Calculated properties

HSE06 at r2SCAN's lattice predicts that Si on Hf's site next to interstitial O in monoclinic HfO2 (P21/c) (charge +1, at a 3-fold site of O, C1 symmetry, local vibrational mode: the only one, mainly a stretch of O-O) (remark: its lab check passed, but had no case like this) has a harmonic vibrational frequency of 1236 cm^-1.
r2SCAN predicts that an O atom (bonded to 4 Zn; 3.80 Å from the defect) at an O vacancy holding two H (charge 0; as two H on metals; the missing O was bonded to 1 Ga and 2 Zn; nearest metals Zn at 1.8 Å, Zn at 1.9 Å, Ga at 2.4 Å, Zn at 3.3 Å and Ga at 3.3 Å) in amorphous indium gallium zinc oxide with an atomic ratio of In:Ga:Zn = 1:1:4 (remark: not checked against measurements; a learned potential made the glass; with the core hole its sign may differ) has a ΔE_B(O 1s, initial state) with respect to the pristine-film O average of -0.53 eV and an initial-state O 1s core-level shift (CLS) from the same atom's binding energy in the pristine structure of -0.07 eV.
DD-PBE0 predicts that N on O's site in amorphous Ga2O3 (at an O site originally bonded to Ga at 1.79 Å, Ga at 1.86 Å, Ga at 1.98 Å) (remark: a learned potential made the glass; not checked against measurements, and a related check on crystals missed; a single hole may be bound too weakly; one site in one model) has an effective U of the defect of 1.08 eV.
B2GP-PLYP-D3(BJ)//ωB97X-D3(BJ) predicts that the gas-phase dissociative electron attachment e⁻ + Fe(C2H4)(CO)4 → Fe(C2H4)(CO)3⁻ + CO (remark: not checked against measurements; the double hybrid and the other functionals disagree; spin-contaminated) has a reaction threshold energy from thermochemistry at 0 K of 1.37 eV.